{"formula": "Ti2InN3", "sg": "P-3m1, No. 164", "case": "O_{N} (next to 3 In and 3 Ti), 1 out of 12", "xc": "MACE-MPA-0 (machine-learned potential)", "substitution energy E_sub [eV]": -2.4}